Computed values

Task: estimate the r2SCAN result for V_O near the GeO2/Ge(001) interface (0.6 Å into the amorphous GeO2 from interface 1, total charge 0, reaction: among the atoms of Ge-Ge + NH3, a step that breaks N-H and forms Ge-H) (remark: one path at one site in one model; an end point may not be fully relaxed; not checked against measurements).
Answer: energy change from the isolated neutral site and gaseous NH3 to the final state -0.57 eV